Computed values

low-density a-InGaZnO4 (ρ = 5.53 g/cm³), Zn atom (bonded to 4 O at 1.92 to 2.03 Å), defect-free, quenched sample 4
functional: r2SCAN with semicore states
remark: such values missed their lab check; a learned potential made the glass; the sign means little, as η is near 1
electric quadrupole interaction constant C_Q(⁶⁷Zn): -13.1 MHz